Crystal, Case, Method, Remark, Transition level above valence band (+2/+1) [eV]
added Ag atom in a-InGaZnO4, mean over cells' lowest sites, r²SCAN+rVV10 on r²SCAN geometries, not checked against measurements; a learned potential made the glass, 0.28